PW91 run on tetragonal ordered K0.5Li0.5Au (P4/mmm), P = 2 GPa finished: density of states within about 0.2 eV of the Fermi level = 0.233 states/eV per atom
DFT (PBEsol) run on Li3NbS4 (P-43m), +2.25% biaxial strain in the (001) plane, other dimensions held finished: lowest optical phonon at the zone centre (negative if imaginary) = 88.67 cm⁻¹